{"formula": "PtN2", "sg": "Pa-3, no. 205", "case": "vanadium at an interstitial site", "xc": "r2SCAN", "volume that one added V atom takes up [Å³]": 25.7, "change of the cell's net moment with one V atom added [μB]": 1.6}